Simulation summary

Compound, Symmetry, measured, Theory, Remark, Result
MgMo2O7(11-2) surface, "P21/c, monoclinic", -, r²SCAN, -, surface energy per unit area 0.3 J m-2
Ta6C5, "Cmmm, orthorhombic", -, r²SCAN, -, heat of formation -0.6 eV atom⁻¹
SrZr4Tc3Bi, "P4/nmm, tetragonal", -, r²SCAN, -, elastic shear modulus 44 GPa; Young's modulus of elasticity 112 GPa
Ba2H3(OH), "P21/m, monoclinic", -, r2SCAN+rVV10, -, bulk modulus K 39 GPa
Ti4O5, "I4/m, tetragonal", -, r2SCAN+U, -, maximum local moment m_max 0.88 Bohr magnetons; μ_0M_s 0.00 T; energy of the lowest non-ferromagnetic order relative to the ferromagnetic state -221 meV per magnetic atom
WMo2C3, P4/mmm, -, r²SCAN, -, heat of formation 0.7 eV atom⁻¹
ZnSeO3, "Pnma, orthorhombic", ZnSeO3 (α): density = 3.94 g/cm³, r2SCAN+rVV10, -, ρ_calc 5.67 g cm⁻³; energy above the lowest-energy combination of other phases 22 meV per atom; cohesive energy 3.80 eV atom⁻¹
Bi2Ge2O7(210) surface, "Fd-3m, cubic", -, r²SCAN, -, surface energy per unit area 0.8 J m-2
LiY2I3, "I4/mmm, tetragonal", -, r²SCAN, -, ρ_calc 4.81 g cm⁻³; energy above the lowest-energy combination of other phases 83 meV per atom; cohesive energy 3.39 eV atom⁻¹
Nd3Si6N11, "P-421m, tetragonal", -, r²SCAN, -, heat of formation -1.4 eV atom⁻¹
Hf2AsN2, "P-3m1, trigonal", -, r²SCAN, -, elastic shear modulus 50 GPa; Young's modulus of elasticity 135 GPa
PbHfO3(11-20) surface, "R3c, rhombohedral", -, r2SCAN+rVV10, -, surface energy per unit area 1.6 J m-2
Ba32Ti7SiN32(100) surface, "P1, triclinic", -, r²SCAN, may be polar, surface energy per unit area 0.6 J m-2
Zn2SbBr2, "P21, monoclinic", -, r²SCAN, -, computed min. direct gap 2.03 eV; computed E_gap with SO coupling 1.74 eV
Ru3Si(001) surface, "P4/mmm, tetragonal", -, r²SCAN, -, E_vac − EF 4.7 eV
Nd2GeO4, "C2/m, monoclinic", -, r²SCAN, -, heat of formation -3.0 eV atom⁻¹